{"formula": "AgAl3As2Te2(001) surface", "sg": "P-4m2", "xc": "r²SCAN+rVV10", "valence band maximum below the vacuum level [eV]": 4.7}
{"formula": "BaSrZnP2(130) surface", "sg": "Cmc21", "xc": "r²SCAN+rVV10", "valence band maximum below the vacuum level [eV]": 3.0}